DFT results

Formula	Symmetry	System	Theory	Wavenumber of the largest imaginary mode at the HSE06 level (written as negative, 0 if absent) [cm^-1]	Highest phonon wavenumber from the HSE06 hybrid functional [cm^-1]
tetragonal Ba₄SrFeSb₂O₁₂	I4/mmm	element: Sr	harmonic phonons in HSE06 (with PBEsol+U's Born charges)	-115	837